First-principles data

According to CCSD(T)//ωB97X-D3(BJ), the gas-phase dissociative ionization e⁻ + SnCl2(OH)2 → SnCl(OH)2 + Cl⁺ + 2 e⁻ (remark: not checked against measurements) has a thermochemical reaction threshold ΔE(0 K) of 16.61 eV.